{"formula": "TiW₂", "sg": "I4/mmm", "case": "(101) surface, slab thickness = 11.9 Å", "xc": "rev-vdW-DF2", "density of electronic states g(E) within roughly 0.2 eV on either side of the Fermi level [states/eV per atom]": 0.903}
{"formula": "CuC4N2H4Cl2", "sg": "C2/m", "case": "sheet, 3 layers", "xc": "HSE06+D3", "thickness between the outermost atoms [angstrom]": 15.79, "average spacing between neighboring layers [angstrom]": 5.932}